With PET-OMat-S (machine-learned potential), we obtain for NbOTe (Cmmm) a lowest zone-center optical phonon frequency (negative if imaginary) of 77.69 cm⁻¹.
Calculations on tetragonal PbTiO3 (P4mm) (+1.2% biaxial strain in the (100) plane) with PBE yield a lowest zone-center optical phonon frequency (negative if imaginary) of 92.31 cm⁻¹, an orientationally averaged electronic relative permittivity εr,∞ of 6.050 and a n∞ (orientational average) of 2.460. As measured, unstrained PbTiO3 (P4mm) has an electronic permittivity of 7 (300 K) and a refractive index of 2.668 (ceramic, at 633 nm).
Calculations on Al7PAs5Sb (R3m) with PET-OMAD-S (machine-learned potential) yield a lowest zone-center optical phonon frequency (negative if imaginary) of 35.97 cm⁻¹.
With PBEsol, we obtain for wurtzite InN (P6_3mc) a lowest zone-center optical phonon frequency (negative if imaginary) of 83.74 cm⁻¹.
With GFN1-xTB (tight binding), we obtain for CoNiSi2 (P4/mmm) (-2.4% biaxial strain in the (100) plane) a lowest zone-center optical phonon frequency (negative if imaginary) of 56.45 cm⁻¹.
Calculations on Mo2S3Te (P3m1) (+1.5% uniaxial strain along [0001], other dimensions held) with PET-OMat-S+D3(BJ) (machine-learned potential) yield a lowest zone-center optical phonon frequency (negative if imaginary) of 27.43 cm⁻¹.
With MACE-MPA-0 (machine-learned potential), we obtain for Ti4In2NO (P-3m1) a lowest zone-center optical phonon frequency (negative if imaginary) of 61.98 cm⁻¹.
With SevenNet-l3i5 (machine-learned potential), we obtain for NaSb (P4/mmm) (on the lattice of NaBi) a lowest zone-center optical phonon frequency (negative if imaginary) of 70.26 cm⁻¹.
With PBE, we obtain for an atomically thin sheet of Ti2Se3S3 a lowest zone-center optical phonon frequency (negative if imaginary) of -35.61 cm⁻¹.
With GFN1-xTB (tight binding), we obtain for GeSi3 (R3m) a lowest zone-center optical phonon frequency (negative if imaginary) of 79.56 cm⁻¹.
Calculations on 4H-ZnS with PBEsol yield a lowest zone-center optical phonon frequency (negative if imaginary) of 55.41 cm⁻¹ and an orientationally averaged electronic relative permittivity εr,∞ of 6.062. Experiment gives ZnS (phase not stated) an electronic permittivity of 5.13 (single crystal, square of refractive index extrapolated to long wavelength, prism refraction).
Calculations on HfSiO4 (F-43m) (-1.6% biaxial strain in the (001) plane) with PBE yield a lowest zone-center optical phonon frequency (negative if imaginary) of -35.46 cm⁻¹, an orientationally averaged electronic relative permittivity εr,∞ of 2.234, a n∞ (orientational average) of 1.495 and a Δn (ne − no) of 0.020. In experiments on unstrained HfSiO4 (phase not stated), the electronic permittivity is 3.8.
With PET-MAD-S 1.6 (machine-learned potential), we obtain for SrPbTi2O6 (P4/mmm) a lowest zone-center optical phonon frequency (negative if imaginary) of -139.0 cm⁻¹.
Calculations on YSc2F9 (Cmmm) with PET-MAD-S 1.6 (machine-learned potential) yield a lowest zone-center optical phonon frequency (negative if imaginary) of -26.43 cm⁻¹.
With PBEsol, we obtain for Al2PAs (P-4m2) a lowest zone-center optical phonon frequency (negative if imaginary) of 114.1 cm⁻¹, an orientationally averaged electronic relative permittivity εr,∞ of 8.907 and a n∞ (orientational average) of 2.984.
With PBE, we obtain for NiSi2 (Fm-3m) a lowest zone-center optical phonon frequency (negative if imaginary) of 295.6 cm⁻¹.
Calculations on SnGe2Si3N8 (C2) with PBEsol yield a lowest zone-center optical phonon frequency (negative if imaginary) of 128.5 cm⁻¹, an orientationally averaged electronic relative permittivity εr,∞ of 5.416 and a n∞ (orientational average) of 2.327.
With PET-MAD-S 1.6+D3(BJ) (machine-learned potential), we obtain for HgZn3Se2Te2 (Pmm2) a lowest zone-center optical phonon frequency (negative if imaginary) of 25.96 cm⁻¹.
With PET-OMat-S (machine-learned potential), we obtain for InGaN2 (P-4m2) (+5.4% shear strain between [110] and [001]) a lowest zone-center optical phonon frequency (negative if imaginary) of 142.8 cm⁻¹.
With PBE+SOC, we obtain for NaCuTe (P4/nmm) a lowest zone-center optical phonon frequency (negative if imaginary) of -27.84 cm⁻¹.
With MACE-MPA-0 (machine-learned potential), we obtain for InB4AsSb4 (R3m) a lowest zone-center optical phonon frequency (negative if imaginary) of 25.29 cm⁻¹.
Calculations on an atomically thin sheet of ZrTe2 with PBE yield a lowest zone-center optical phonon frequency (negative if imaginary) of 94.99 cm⁻¹.
Calculations on low cristobalite (SiO2) (-1% uniaxial strain along [001]) with Vashishta (force field) yield a lowest zone-center optical phonon frequency (negative if imaginary) of 53.30 cm⁻¹.
With PET-OMAD-S (machine-learned potential), we obtain for InScAl2N4 (Pmm2) a lowest zone-center optical phonon frequency (negative if imaginary) of -255.2 cm⁻¹.
With LDA, we obtain for PbGe5 (I-4m2) a lowest zone-center optical phonon frequency (negative if imaginary) of 47.38 cm⁻¹.
Calculations on zinc blende CdTe (F-43m) (-0.75% biaxial strain in the (001) plane) with LDA yield a lowest zone-center optical phonon frequency (negative if imaginary) of 152.0 cm⁻¹.
Calculations on Ga2AlP2As (P3m1) with GFN1-xTB (tight binding) yield a lowest zone-center optical phonon frequency (negative if imaginary) of 54.21 cm⁻¹.
With PET-OMat-S (machine-learned potential), we obtain for Ni2GeSi (P2_1) a lowest zone-center optical phonon frequency (negative if imaginary) of 87.61 cm⁻¹.
Calculations on L12 LaSn3 (Pm-3m) with MACE-MPA-0 (machine-learned potential) yield a lowest zone-center optical phonon frequency (negative if imaginary) of 33.80 cm⁻¹.
With PBE, we obtain for Ta2ZrN3 (P-62m) (on the lattice of Ta2NbN3) a lowest zone-center optical phonon frequency (negative if imaginary) of 173.0 cm⁻¹.
Calculations on Sn3ZnO4 (Pmm2) (-0.75% biaxial strain in the (001) plane) with PBE+D3(BJ) yield a lowest zone-center optical phonon frequency (negative if imaginary) of 62.62 cm⁻¹, an orientationally averaged electronic relative permittivity εr,∞ of 7.503 and a n∞ (orientational average) of 2.739.
With PBE, we obtain for GaBP2 (P3m1) (-1% uniaxial strain along [0001]) a lowest zone-center optical phonon frequency (negative if imaginary) of 117.1 cm⁻¹.